DFT results

- RaCo2(PO4)2 [R-3, no. 148]: r²SCAN+U V/N 13 Å^3/atom